Computed values

crystal & symmetry & theory & m_e* [m_e] \\
\hline
RhScLiAs & No. 216 & mTASK & 0.37 \\
Fr2LuAgI3Br3 & Fmm2 & AM05 & 0.24 \\
RhMnTiSi & No. 216 & DFT-r2SCAN & 0.56 \\
Zn3HgMg2S6 & No. 156 & DFT-HSE06 & 0.22 \\